Simulation summary

crystal, system, theory, remark, result
gaseous SiCl3(OH), name: trichloro(hydroxy)silane, G0W0@ωB97X-D3(BJ)//ωB97X-D3(BJ), not checked against measurements, "binding energy of occupied level 11 (counted from the highest, with levels of like energy grouped) 25.7 eV; binding energy of occupied level 12 (counted from the highest, with levels of like energy grouped) 26.6 eV; binding energy of occupied level 13 (counted from the highest, with levels of like energy grouped) 32.7 eV"
gaseous nBuSH, name: 1-butanethiol, G0W0@ωB97X-D3(BJ)//ωB97X-D3(BJ), not checked against measurements, "binding energy of occupied level 11 (counted from the highest, with levels of like energy grouped) 20.5 eV; binding energy of occupied level 12 (counted from the highest, with levels of like energy grouped) 22.2 eV; binding energy of occupied level 13 (counted from the highest, with levels of like energy grouped) 24.3 eV; binding energy of occupied level 14 (counted from the highest, with levels of like energy grouped) 25.6 eV"